First-principles data

Ca2MnO6Rh [P2_1/m] (300 K) was studied in r²SCAN+U, where its 50% quantile of the κ_L-weighted phonon frequency distribution for a 100 nm grain size equals 106 1/cm and its 90% quantile of the κ_L-weighted phonon frequency distribution for a 100 nm grain size equals 250 1/cm. Within DFT (r2SCAN), Ba4PtTi2O10 [Cmce] (at 600 K) is found to have a 50% quantile of the κ_L-weighted phonon frequency distribution for a 100 nm grain size of 65 1/cm and a 90% quantile of the κ_L-weighted phonon frequency distribution for a 100 nm grain size of 460 1/cm. Within DFT (r2SCAN), kappa-phase Mo4O3Zr9 (600 K) is found to have a 50% quantile of the κ_L-weighted phonon frequency distribution for a 100 nm grain size of 80 1/cm and a 90% quantile of the κ_L-weighted phonon frequency distribution for a 100 nm grain size of 149 1/cm. NaNbO2 [P6_3/mmc] (600 K) was studied in DFT (r2SCAN), where its 50% quantile of the κ_L-weighted phonon frequency distribution for a 100 nm grain size equals 170 1/cm and its 90% quantile of the κ_L-weighted phonon frequency distribution for a 100 nm grain size equals 303 1/cm. Within r²SCAN+rVV10, Ba2ZnAs2 [Cmc21] (at 300 K) is found to have a 50% quantile of the κ_L-weighted phonon frequency distribution for a 100 nm grain size of 46 1/cm and a 90% quantile of the κ_L-weighted phonon frequency distribution for a 100 nm grain size of 117 1/cm. Al2Te5 [C2/m] (at 600 K) was studied in r²SCAN+rVV10, where its 50% quantile of the κ_L-weighted phonon frequency distribution for a 100 nm grain size equals 45 1/cm and its 90% quantile of the κ_L-weighted phonon frequency distribution for a 100 nm grain size equals 119 1/cm. Within DFT (r2SCAN), LaO6PdSb [P312] (600 K) is found to have a 50% quantile of the κ_L-weighted phonon frequency distribution for a 100 nm grain size of 79 1/cm and a 90% quantile of the κ_L-weighted phonon frequency distribution for a 100 nm grain size of 257 1/cm. Co4CuGaS8 [F-43m] (600 K) was studied in DFT (r2SCAN), where its 50% quantile of the κ_L-weighted phonon frequency distribution for a 100 nm grain size equals 83 1/cm and its 90% quantile of the κ_L-weighted phonon frequency distribution for a 100 nm grain size equals 189 1/cm. ZrRuTe [F-43m] (at 300 K) was studied in DFT (r2SCAN), where its 50% quantile of the κ_L-weighted phonon frequency distribution for a 100 nm grain size equals 104 1/cm and its 90% quantile of the κ_L-weighted phonon frequency distribution for a 100 nm grain size equals 170 1/cm. CaO6SnTe [P312] (300 K) was studied in DFT (r2SCAN), where its 50% quantile of the κ_L-weighted phonon frequency distribution for a 100 nm grain size equals 92 1/cm and its 90% quantile of the κ_L-weighted phonon frequency distribution for a 100 nm grain size equals 220 1/cm. Within DFT (r2SCAN), Nd2S3 [Pnma] (at 600 K) is found to have a 50% quantile of the κ_L-weighted phonon frequency distribution for a 100 nm grain size of 58 1/cm and a 90% quantile of the κ_L-weighted phonon frequency distribution for a 100 nm grain size of 134 1/cm. AsCoV [Pnma] (300 K) was studied in DFT (r2SCAN), where its 50% quantile of the κ_L-weighted phonon frequency distribution for a 100 nm grain size equals 124 1/cm and its 90% quantile of the κ_L-weighted phonon frequency distribution for a 100 nm grain size equals 228 1/cm. ordered Hf0.75Zr0.25S2 [R-3m] (300 K) was studied in r²SCAN+rVV10, where its 50% quantile of the κ_L-weighted phonon frequency distribution for a 100 nm grain size equals 53 1/cm and its 90% quantile of the κ_L-weighted phonon frequency distribution for a 100 nm grain size equals 122 1/cm. Within r²SCAN+rVV10, BeCrCs2S4 [Fddd] (300 K) is found to have a 50% quantile of the κ_L-weighted phonon frequency distribution for a 100 nm grain size of 47 1/cm and a 90% quantile of the κ_L-weighted phonon frequency distribution for a 100 nm grain size of 233 1/cm. Within DFT (r2SCAN), Ca2Nb2O7 [P21] (at 300 K) is found to have a 50% quantile of the κ_L-weighted phonon frequency distribution for a 100 nm grain size of 69 1/cm and a 90% quantile of the κ_L-weighted phonon frequency distribution for a 100 nm grain size of 270 1/cm. B2Ba2MgO6 [R-3m] (300 K) was studied in DFT (r2SCAN), where its 50% quantile of the κ_L-weighted phonon frequency distribution for a 100 nm grain size equals 84 1/cm and its 90% quantile of the κ_L-weighted phonon frequency distribution for a 100 nm grain size equals 271 1/cm.